crystal; space group; case; method; result
Ba2O3Zn; #15; substitutional Bi impurity at the Zn site, 1-in-4 replacement; r2SCAN; "net spin moment of the cell 1 μB; largest spin moment on one atom 0.122 μB"
Hf4Mn7RuTa4; #215; -; SevenNet-l3i5 (machine-learned potential); volume 15 Å³/atom
Ba2Ga10IrRh3; #8; -; MACE-MPA-0 (machine-learned potential); "transverse speed of sound in a polycrystal 1.869 km/s; elastic Debye temperature 227.0 K"
AlMgNiPt(110) surface; #216; thickness t = 17.0 Å; r²SCAN+rVV10; surface energy 1.6 J/m2